{"compound": "cubic boron arsenide", "space_group": "F4̄3m", "system": "silicon–vacancy defect pair (Si(B)–V(B)), charge -2, atom: As with 2 B at 2.08 Å and 1 Si at 2.26 Å, 1.8 Å from the defect", "method": "PBEsol ΔSCF on r2SCAN geometries", "remark": "such values missed their lab check; one k-point can split like atoms by about 0.3 eV", "core-level As 3d binding-energy shift (relative to the perfect crystal) [eV]": -1.70}
{"compound": "bare (110)-oriented rutile GeO₂ surface", "system": "etch step *OH + *OH → *O + H2O(g) (H2O forming from OH and a neighbouring OH; once the site has reacted with 2 HF), lateral cell size: 1.07 nm²", "method": "RPBE//r2SCAN+rVV10", "remark": "not checked against measurements; a better way to the gas may need less; sensitive to the slab's thickness", "desorption energy of the gaseous product [eV]": 1.01}
{"compound": "zirconium trialuminide", "space_group": "I4/mmm", "system": "oxygen–vacancy defect pair (Oᵢ–V(Al)), Al vacancy at the 4e site, D0_23 structure", "method": "r2SCAN", "relaxation volume (200-site supercell) [Å³]": 7.2, "distance from the defect atom to the nearest Al atom [Å]": 1.78, "distance from the O defect atom to the center of the vacant site [Å]": 1.98, "Bader charge of the O defect atom [e]": -1.69}
{"compound": "amorphous InGaZn₄O₇ with an amorphous HfO₂ overlayer", "system": "O vacancy with added N (charge -1; 0.9 Å into the amorphous InGaZn4O7 from the interface; nearest its centre are N at 0.0 Å, Ga at 1.9 Å and Zn at 2.0 Å) in a stack", "method": "PBEsol on HSE06 geometries", "remark": "atoms' shifts narrowly missed their lab check; one small model of the interface", "initial-state O 1s binding-energy shift caused by the defect (one atom 3.1 Å from the defect's centre) [eV]": -0.24, "initial-state O 1s binding-energy shift caused by the defect (one atom 3.2 Å from the defect's centre) [eV]": -0.06, "initial-state O 1s binding-energy shift caused by the defect (mean over 2 atoms 3.3 Å from the defect's centre) [eV]": -0.08, "initial-state Zn 2p binding-energy shift caused by the defect (one atom 3.4 Å from the defect's centre) [eV]": -0.17, "initial-state O 1s binding-energy shift caused by the defect (one atom 3.4 Å from the defect's centre) [eV]": -0.02, "initial-state O 1s binding-energy shift caused by the defect (one atom 3.5 Å from the defect's centre, the lower in value of 2 sorts there) [eV]": -0.12}
{"compound": "a parallel bilayer of GaSe-type AlSe on GaSe midway between AbbA BccB and AbbA CaaC stacking", "system": "sites lettered from the bottom, anions in capitals, strained to a common lattice", "method": "optB86b-vdW", "remark": "not checked against measurements; sensitive to the choice of valence shells", "energy relative to AbbA BccB stacking [meV per unit cell]": 13.67, "interlayer spacing between the facing atomic planes [Å]": 3.362}
{"compound": "exchange reaction HfHCl₃(g) + AlH₃(g) → HfH₂Cl₂(g) + AlH₂Cl(g)", "method": "collision-limit rate theory on ωB97M-V//ωB97X-D3(BJ)", "remark": "not checked against measurements; no saddle was found, and the real rate may be far lower; the pair may be trapped as a complex", "log10 of an upper bound on the rate constant in cm³ molecule⁻¹ s⁻¹ (100 °C, high-pressure limit)": -14.8, "log10 of an upper bound on the rate constant in cm³ molecule⁻¹ s⁻¹ (200 °C, high-pressure limit)": -13.4, "log10 of an upper bound on the rate constant in cm³ molecule⁻¹ s⁻¹ (300 °C, high-pressure limit)": -12.4, "log10 of an upper bound on the rate constant in cm³ molecule⁻¹ s⁻¹ (400 °C, high-pressure limit)": -11.7}
{"compound": "adsorbed RhCl(PF₃)₂ on Rh(111) with preadsorbed B at 23.5 atoms/nm²", "system": "periodic surface cell of 1.57 square nanometres", "method": "RPBE//rev-vdW-DF2", "remark": "the same calculation in rev-vdW-DF2 missed its lab check on clean surfaces; the surface itself rearranges; a bond is so stretched that an adsorbate may be little more than its pieces; the layer rearranges into a higher form than its reference, and a lower one may exist; it may split as it lands; the layer has a lower arrangement that the search missed; the search may have missed a lower arrangement of the layer", "adsorption energy (negative if bound) [eV]": -2.58}
{"compound": "Ti2CN", "space_group": "I41/amd", "system": "Ga on Ti's site, an ordered alloy", "method": "r2SCAN", "Bader charge of Ga [e]": 1.59, "magnetic moment of Ga [μB]": 0, "relaxation volume [Å³]": 0.7, "shortest Ga-C distance [Å]": 2.12, "shortest Ga-N distance [Å]": 2.17}
{"compound": "amorphous indium-gallium oxide (1:1 In:Ga)", "system": "H atom (neighbours Ga at 1.61 Å (which has 3 O), In at 2.26 Å (5 O); nearest O at 2.65 and 2.67 Å) at an O vacancy holding one H (charge +1; as H on metal; the missing O was bonded to 3 In and 1 Ga; nearest metals Ga at 1.9 Å, In at 2.3 Å, In at 2.6 Å, In at 2.7 Å and Ga at 3.6 Å)", "method": "HSE06 on r2SCAN geometries", "remark": "such values missed their lab check, which had only other elements; a learned potential made the glass", "quadrupole coupling C_Q of ²H [MHz]": 0.068, "field-gradient asymmetry η": 0.17}
{"compound": "splitting of surface-bound SiHI₃ into surface-bound SiI₃ and one hydrogen adatom on the molybdenum/silicon-terminated (110) face of tetragonal MoSi₂", "method": "harmonic transition-state theory on rev-vdW-DF2", "remark": "this method missed its lab check on barriers; it probably has a faster way to split", "log10 of the forward rate constant in s⁻¹ (200 °C)": 8.0, "log10 of the forward rate constant in s⁻¹ (300 °C)": 8.9, "log10 of the forward rate constant in s⁻¹ (400 °C)": 9.6, "log10 of the backward rate constant in s⁻¹ (300 °C, per site at unit coverages)": 6.7, "log10 of the reaction probability per collision from the gas (300 °C)": 0.0}
{"compound": "the aqueous cleavage of the Y-O bond of YF2(H2O)-OY(OH)2(H2O) (a cluster model of Y2O3) by H2O2 (keeping its O-O bond)", "system": "3 further explicit waters, etchant at 1 mol/L, a path on which the metal first binds the new group", "method": "ωB97M-V/C-PCM//B3LYP-D4", "remark": "this method missed its lab check; the metal has fewer neighbors than in many solids, so may react far more easily than its film; the metal may hold too few waters; ωB97M-V's barriers on metals are below measured ones; forms with a further bridge, which can be much lower, were left out", "log10 of the Eyring rate per bond in s⁻¹ (25 °C, 1 mol/L of etchant)": 2.6}
{"compound": "gaseous VO2Cl", "system": "name: chlorodioxovanadium", "method": "G0W0@ωB97X-D3(BJ)//ωB97X-D3(BJ)", "remark": "not checked against measurements", "binding energy of occupied level 1 (counted from the highest, with levels of like energy grouped) [eV]": 11.8, "binding energy of occupied level 2 (counted from the highest, with levels of like energy grouped) [eV]": 12.4, "binding energy of occupied level 3 (counted from the highest, with levels of like energy grouped) [eV]": 12.4, "binding energy of occupied level 4 (counted from the highest, with levels of like energy grouped) [eV]": 12.9, "binding energy of occupied level 5 (counted from the highest, with levels of like energy grouped) [eV]": 13.6, "binding energy of occupied level 6 (counted from the highest, with levels of like energy grouped) [eV]": 14.0}